α-cristobalite SiO2(101) with 4.9 single silanols per nm², C atom (in C4H11OSi; bonded to 2 H, O and C) of the adsorbed product of the step O-H* + SiMe3(OEt) → O-SiMe2(OEt)* + CH4, coverage 0.61 per nm² by HSE06 ΔSCF on r2SCAN+rVV10 geometries (remark: its lab check passed, but had no case like this; the product may have lower forms) => core-level C 1s binding energy (from the vacuum level of the adsorbate-free surface, calibrated to one measured line) 292.71 eV